Simulation summary

Compound; Space group; Method; Remark; Maximum zone-center phonon frequency (no LO-TO splitting) [cm-1]
Ga3IrY2; Cm, No. 8; PBEsol; without LO-TO splitting; 224